Simulation summary

C₈H₉IN₂O₃ [P1̄]; HSE06+D3; calculated smallest direct gap: 4.320 eV